DFT results

When ordered In0.25Ga0.25Al0.5N (#166) (-3% uniaxial strain along [0001]) is calculated with DFT-PBEsol, the lowest optical phonon at the zone centre (negative if imaginary) is 114.4 cm⁻¹, the mean lattice thermal conductivity at 300 K is 12.08 W/(m K), the lattice thermal conductivity across the c axis at 300 K is 13.01 W/(m K), the lattice thermal conductivity along the c axis at 300 K is 10.22 W/(m K) and the mean lattice thermal conductivity at 300 K with a single isotope of each element is 12.13 W/(m K).